{"compound": "Sc4GaN5", "space_group": "I4/mmm", "system": "Ti substituting for Sc (site 2 of 2), 1 in 20", "method": "PBEsol", "calculated E_gap (HOMO-LUMO) [eV]": 0.000}
{"compound": "AlCaPtSr", "space_group": "R3m, No. 160", "system": "Au-for-Pt substitution, 25% Au substitution", "method": "r2SCAN+SOC", "density of states N(E) averaged over approximately EF ± 0.4 eV [states/eV per atom]": 0.737}
{"compound": "InKTe2", "space_group": "I4/mcm, No. 140", "system": "(1 0 0) surface, 17.1 Å thick layer", "method": "HISS+SOC", "calculated VBM–CBM gap [eV]": 2.1}
{"compound": "AlH6IO4", "space_group": "C2/c, No. 15", "system": "Hg-for-Al substitution, 1/4 substitution", "method": "PBEsol+D3(BJ)", "remark": "doubtful: it includes the strain energy of another functional's geometry", "energy of substitution [eV]": 9.1}
{"compound": "HfZr2Pd", "space_group": "P4/mmm", "system": "Cu substituting for Pd, 1 in 8", "method": "PET-OMat-S (machine-learned potential)", "energy of substitution [eV]": 1.1}
{"compound": "Zn3N2", "space_group": "Ia-3", "system": "In substituting for Zn, 1 in 24", "method": "r2SCAN+D3(BJ)", "remark": "doubtful", "energy of substitution [eV]": 1.4}
{"compound": "Co2Hf4SbSn", "space_group": "P-1, No. 2", "method": "HSEsol", "density of states N(E) averaged over approximately EF ± 0.4 eV [states/eV per atom]": 0.484}
{"compound": "CoK2N6NaO12", "space_group": "Fm-3, No. 202", "system": "neutral vacant N site, simulation box of 44 atoms", "method": "LDA+U", "net spin magnetization integrated over the cell [μ_B]": 1, "maximum atom-resolved spin moment [μ_B]": 0.500}
{"compound": "NiCuTe", "space_group": "P4/nmm", "method": "r2SCAN+rVV10", "V/N [Å³/atom]": 16}
{"compound": "BrKO3", "space_group": "R3m, No. 160", "system": "(11-20) surface, 5.9 Å thick layer", "method": "LDA", "calculated VBM–CBM gap [eV]": 3.9}
{"compound": "Pt2SSe2Te", "space_group": "P21, No. 4", "system": "2D slab, 4-layer slab", "method": "HSE06", "remark": "doubtful", "electron affinity [eV]": 5.2}
{"compound": "AsSc4Se3Te", "space_group": "Cm, No. 8", "method": "PBEsol", "enthalpy of formation [eV per atom]": -1.5}
{"compound": "FeRuTi6", "space_group": "I4/mmm, No. 139", "system": "(1 0 0) surface, 6.3 Å thick layer", "method": "r2SCAN", "electron work function [eV]": 4.2}
{"compound": "BiTi6Zn", "space_group": "Pm-3, No. 200", "system": "neutral Bi-on-Zn antisite defect, supercell size: 32 atoms, reference: pure elements", "method": "HSE06", "remark": "doubtful: it includes the strain energy of another functional's geometry", "defect formation enthalpy ΔHf [eV]": -0.4}
{"compound": "Ag8In2Mg", "space_group": "C2/m, No. 12", "system": "(1 0 0) surface, 14.3 Å thick layer", "method": "vdW-DF-C09", "density of states N(E) averaged over approximately EF ± 0.2 eV [states/eV per atom]": 0.344}
{"compound": "Cd4MgS8Zn3", "space_group": "Cm, No. 8", "system": "Cu-for-Cd substitution (site 3 of 4), 12.5% Cu substitution", "method": "r2SCAN", "lattice parameter a [Å]": 27.06, "b lattice parameter [Å]": 3.954, "c [Å]": 6.875, "doped-site bond distance d_avg, averaged over the 4 nearest neighbours [Å]": 2.303, "relative change in volume per atom [%]": -2.317}
{"compound": "SrBiO2Cl", "space_group": "P21/m", "method": "PBEsol", "conduction-band effective mass [m0]": 0.83}
{"compound": "NbRh", "space_group": "P21/m, No. 11", "system": "(0 1 0) surface, 9.1 Å thick layer", "method": "HSE03", "density of states N(E) averaged over approximately EF ± 0.2 eV [states/eV per atom]": 0.889}
{"compound": "Sr2SnO4", "space_group": "Cmce", "method": "HSE06", "lattice parameter a [Å]": 5.715, "b lattice parameter [Å]": 12.47, "c [Å]": 5.816}
{"compound": "TiTa4W5", "space_group": "P4/mmm", "system": "(110) surface, 4.5 Å film", "method": "EAM (force field)", "surface energy σ [J m⁻²]": 2.1}
{"compound": "AlBiCdTe", "space_group": "Cm, No. 8", "method": "r2SCAN", "compression modulus [GPa]": 42}
{"compound": "Fe2SnTa", "space_group": "Fm-3m, No. 225", "system": "neutral Sn-on-Ta antisite defect, supercell size: 32 atoms, reference: pure elements", "method": "r2SCAN", "remark": "not the ground state", "defect formation enthalpy ΔHf [eV]": 1.8}
{"compound": "Ge6Nb2Ti", "space_group": "C222, No. 21", "method": "OFR2", "density of states N(E) averaged over approximately EF ± 0.4 eV [states/eV per atom]": 0.331}
{"compound": "Bi2In3Sr2", "space_group": "C2/m, No. 12", "system": "(1 1 0) surface, 9.5 Å thick layer", "method": "HSE06", "remark": "doubtful: it includes the strain energy of another functional's geometry", "surface energy σ [J m⁻²]": 0.3}